At the GGA-PBEsol level, Sc2ZrIn (I4/mmm) shows an enthalpy of formation of -0.26 eV atom⁻¹.
At the r²SCAN+D3(BJ) level, Ga2S5 (C2/m) shows an enthalpy of formation of -0.50 eV atom⁻¹.
According to r2SCAN meta-GGA, Rb₃K₅Pd₄S₄Se₄ (P1) has an enthalpy of formation of -1.06 eV atom⁻¹.
At the r2SCAN meta-GGA level, Hf₂TiN (Immm) shows an enthalpy of formation of -1.03 eV atom⁻¹.
At the WC level, Au₃AgZn₄ (R3̄m) (remark: doubtful: it includes the strain energy of another functional's geometry) shows an enthalpy of formation of -0.21 eV atom⁻¹.
According to GGA-PBEsol, Ca₃Mn₂CoRu₃P₆ (F222) has an enthalpy of formation of -0.91 eV atom⁻¹.
At the r²SCAN+D4 level, GaAlAsSb (R3m) shows an enthalpy of formation of -0.33 eV atom⁻¹.
At the HSE06 hybrid DFT level, MgRh4Se8 (F-43m) (remark: doubtful: it includes the strain energy of another functional's geometry) shows an enthalpy of formation of -0.64 eV atom⁻¹.
According to SOGGA, TaMn₄Al₃ (P4/mmm) (remark: doubtful: it includes the strain energy of another functional's geometry) has an enthalpy of formation of -0.13 eV atom⁻¹.
At the r2SCAN meta-GGA level, Ta₅Mo₃ (P4/mmm) shows an enthalpy of formation of -0.17 eV atom⁻¹.
According to r2SCAN meta-GGA, Au8In2Ge (Immm) has an enthalpy of formation of -0.05 eV atom⁻¹.
According to GGA-PBEsol, TaW3Mo4 (Immm) has an enthalpy of formation of -0.06 eV atom⁻¹.
At the rev-vdW-DF2 level, HfZr₂Tl₆Ga₃ (Fmmm) (remark: doubtful: it includes the strain energy of another functional's geometry) shows an enthalpy of formation of 0.01 eV atom⁻¹.
At the GGA-PBEsol level, Rb2Na2Pb4Sb3As (Cm) shows an enthalpy of formation of -0.24 eV atom⁻¹.
At the MACE-MPA-0 (machine-learned potential) level, AuCuIn₄ (P4/mmm) shows an enthalpy of formation of -0.12 eV atom⁻¹.
According to HSE06 hybrid DFT, MgZr (P4/nmm) (remark: doubtful: it includes the strain energy of another functional's geometry) has an enthalpy of formation of -0.03 eV atom⁻¹.